Calculated properties

When tetragonal Pd<sub>3</sub>Al [P4/mbm] is calculated with DFT (PBEsol), the ΔE<sub>f</sub> is -0.65 eV per atom.
We ran DFT (r2SCAN) on monoclinic SiGeBi<sub>6</sub>O<sub>14</sub> [C2] and found that its ΔE<sub>f</sub> is -1.46 eV per atom.
We ran DFT (r2SCAN) on EuNiGe3 [I4mm] and found that its ΔE<sub>f</sub> is -0.54 eV per atom.
We ran MACE-MPA-0 (machine-learned potential) on monoclinic SrBiO<sub>2</sub>Br [P2<sub>1</sub>/m] and found that its ΔE<sub>f</sub> is -2.11 eV per atom.
When tetragonal Zr<sub>2</sub>NbAu [P4/mmm] is calculated with MACE-MPA-0 (machine-learned potential), the ΔE<sub>f</sub> is -0.29 eV per atom.
We ran DFT (PBEsol) on MgZn3SSe3 [P3m1] and found that its ΔE<sub>f</sub> is -0.82 eV per atom.
When orthorhombic Tl<sub>4</sub>InI<sub>5</sub> [Immm] is calculated with r²SCAN+rVV10, the ΔE<sub>f</sub> is -0.86 eV per atom.
We ran DFT (PBEsol) on Ba2Pt2Ga2SnPbGe2 [C2] and found that its ΔE<sub>f</sub> is -0.66 eV per atom.
We ran DFT (r2SCAN) on monoclinic IrRhAl<sub>4</sub> [C2/m] and found that its ΔE<sub>f</sub> is -0.83 eV per atom.
We ran DFT-LDA on tetragonal ZrMn<sub>2</sub>P<sub>2</sub> [I4/mmm] (remark: doubtful: it includes the strain energy of another functional's geometry) and found that its ΔE<sub>f</sub> is -0.98 eV per atom.
When tetragonal MgCo<sub>4</sub>Sn<sub>6</sub> [I-42m] is calculated with DFT (r2SCAN), the ΔE<sub>f</sub> is -0.01 eV per atom.
We ran r²SCAN+D3(BJ)+SOC on WPt3 [P63/mmc] and found that its ΔE<sub>f</sub> is -0.20 eV per atom.